Simulation summary

Crystal, System, Method, Remark, Result
CpTa(CO)4/AlH(CH3)2 thermal ALD process for Al3Ta on Al-terminated Al3Ta(110), "doses: 10 Pa for 2 s then 100 Pa for 10 s, with 5 s purges", a mean-field microkinetic model on rev-vdW-DF2 (worse than guessing on published processes), "this model missed its lab check; the model has no sink for the precursor's carbon, so any that stays limits growth; the cycles deposit an excess of the co-reactant's metal, with solid Al4C3 favoured; the co-reactant alone keeps depositing its own metal; not yet steady", net Al GPC at 300 °C 320 atoms/nm²; net Al GPC at 400 °C 17000 atoms/nm²
"thermal ALD of CuAl2 on Al/Cu-terminated θ-CuAl2(101) from Cu(dmap)2, then AlH3(N(CH3)3)", "doses: 10 Pa for 2 s then 100 Pa for 10 s, with 5 s purges, dmap: 1-dimethylamino-2-propoxide", a mean-field microkinetic model on RPBE//rev-vdW-DF2 (worse than guessing on published processes), "this model missed its lab check; the precursor already loosens a ligand as it lands; the model has no sink for the precursor's carbon, so any that stays limits growth; some by-products' volatility is assumed; saturation is unsure, as dense layers rebuild the surface; the cycles deposit an excess of the co-reactant's metal, off the film's composition, with solid Al2O3 favoured; the co-reactant alone keeps depositing its own metal", net Al GPC at 200 °C 1900 atoms/nm²; net Cu GPC at 200 °C 1.3 atoms/nm²